DFT results

compound; symmetry; case; method; result
ZrCu2Ni2Ga; Imm2, No. 44; -1% biaxial strain parallel to (001); r2SCAN; "lattice constant a 4.704 Å; b 4.856 Å; c 6.879 Å; ρ_calc 8.570 g/cm3; mean NN distance 2.509 Å; shortest Ga–neighbor distance in the first coordination shell 2.763 Å"
RhPdZnAl; P4mm, No. 99; uniaxial [110] strain of +1.5%; r2SCAN; "lattice constant a 3.043 Å; c 5.912 Å; ρ_calc 9.155 g/cm3; mean NN distance 2.575 Å; shortest Pd–neighbor distance in the first coordination shell 2.620 Å; maximum distance from Pd to its first-shell neighbors 3.043 Å"
Sc2ZnGa; Fm-3m, No. 225; -; r2SCAN; "lattice constant a 6.661 Å; ρ_calc 5.057 g/cm3; mean NN distance 2.884 Å"
RaIn2Br6; R3; -; r²SCAN+D3(BJ); "lattice constant a 7.329 Å; c 23.21 Å; ρ_calc 4.314 g/cm3; mean NN distance 2.663 Å; average nearest-neighbor distance around In (CN = 4) 2.620 Å"